Calculated properties

At the DFT-PBE level, O6ReW (Fm-3m, #225) (remark: doubtful: it includes the strain energy of another functional's geometry) shows an energy difference ΔE with respect to the P4/mmm phase of -3.57 meV per atom.
At the MACE-MPA-0 (machine-learned potential) level, LaNaO6Zr2 (Fm-3m, #225) shows an energy difference ΔE with respect to the P4/mmm phase of 96.97 meV per atom.
At the PBEsol+D3(BJ) level, bismuth antimonide (Fm-3m, #225) (remark: doubtful: it includes the strain energy of another functional's geometry) shows an energy difference ΔE with respect to the P4/mmm phase of -20.13 meV per atom.
At the DFT-PBE level, IrRu (P-6m2, #187) (remark: doubtful) shows an energy difference ΔE with respect to the P4/mmm phase of 5.01 meV per atom.
According to DFT-PBE, Ba2ZrTiO6 (Fm-3m) has an energy difference ΔE with respect to the P4/mmm phase of -10.47 meV per atom.
According to SevenNet-0 (machine-learned potential), Sr2ZrTiO6 (P4mm) has an energy difference ΔE with respect to the P4/mmm phase of -5.49 meV per atom.
According to rigid-ion Morse (force field), BaSrTi2O6 (Fm-3m) has an energy difference ΔE with respect to the P4/mmm phase of 5.66 meV per atom.
According to DFT-PBEsol, wurtzite InAs (P63mc) has an energy difference ΔE with respect to the P4/mmm phase of -339.1 meV per atom.